crystal; space group; functional; formation energy [eV/atom]
Sc2YN3; P-3m1; MACE-MPA-0 (machine-learned potential); -1.84